Computed values

Q³ α-cristobalite SiO2(101) surface (4.9 SiOH nm⁻²), band of the rock of CH3 bonded to O (4 modes per cell) at the reacting site after the step O-Hf(OMe)3* + H2O → O-Hf(OH)(OMe)2* + MeOH (earlier: Hf(OMe)4 monomer binds at O-H and loses OMe as MeOH), 1.6 nm² surface cell by rev-vdW-DF2 (remark: not checked against measurements; the product may have lower forms) => absolute IR intensity A per cell (E-field perpendicular to the surface) 3.8 km/mol